DFT results

Sr on Ga's site in beta-Ga2O3 in C2/m (charge 0, spin 1/2, on the Ga site with 6 O at a mean 2.00 Å, about C1 symmetry, nucleus: Ga with 6 O at 1.93 to 2.09 Å, 2.09 Å from the atom with the most spin) was studied in r2SCAN on HSE06 geometries (remark: a lower, rearranged state exists; the sign means little, as η is near 1), where its quadrupole coupling eQVzz/h of ⁶⁹Ga equals -14.0 MHz.
Within DD-PBE0 on HSE06 geometries, Cd on Ga's site next to Sn on Ga's site in wurtzite GaN in P63mc (charge +1, spin 1/2, about Cs symmetry, nucleus: Ga with 4 N at 1.93 to 1.95 Å, 1.95 Å from the atom with the most spin, mean of 2 alike) is found to have a quadrupole coupling eQVzz/h of ⁶⁹Ga of 14.1 MHz and a net spin on the atom (in its Voronoi cell) of -0.005 electrons.